Crystal & Space group & Case & Theory & Lowest optical phonon at the zone centre (negative if imaginary) [cm⁻¹] \\
\hline
Ca4Bi6O13 & Amm2 & at p = 10 GPa & DFT (r2SCAN) & 56.90 \\
Mo4Al3Pt & Fmm2 & - & SevenNet-l3i5 (machine-learned potential) & 28.31 \\